Calculated properties

We ran DFT (r2SCAN) on Ru (Fm-3m) (in tension along [211], other stresses relaxed) and found that its spacing of the Ru-Ru neighbours stretched most by the load at 0% strain in tension is 2.676 angstrom, its spacing of the Ru-Ru neighbours stretched most by the load at 1% strain in tension is 2.694 angstrom, its spacing of the Ru-Ru neighbours stretched most by the load at 2.5% strain in tension is 2.722 angstrom and its spacing of the Ru-Ru neighbours stretched most by the load at 5% strain in tension is 2.768 angstrom.